C₆N₆O₃ in P6₃/m, No. 176 by r2SCAN+rVV10 → formation energy -0.20 eV per atom
PtSiZr in Pnma, No. 62 by r2SCAN meta-GGA → formation energy -1.24 eV per atom
Sr2VO3 in P-3m1 by r2SCAN+U → formation energy -2.66 eV per atom
CuDyGa in C2/m, No. 12 by r2SCAN meta-GGA → formation energy -0.56 eV per atom
spinel MgGa2O4 in Fd-3m by r2SCAN meta-GGA → formation energy -2.37 eV per atom
AlTi₂Zn in P4/mmm, No. 123 by r2SCAN meta-GGA → formation energy -0.36 eV per atom
Ho4SiTe3 in Cmmm by r2SCAN+rVV10 → formation energy -1.46 eV per atom
Ga₅PdTm in P4/mmm, No. 123 by r2SCAN meta-GGA → formation energy -0.52 eV per atom